Formula  Case  Method  Shortest bond from adsorbate Si to surface Pt [angstrom]
SiH₂I₂ on clean Pt(111)  coverage 0.94 per nm², reacted: split into SiH (on Pt), H (on Pt) and 2 × I (on Pt), 1 Si-H and 2 I-Si bonds opened  rev-vdW-DF2  2.28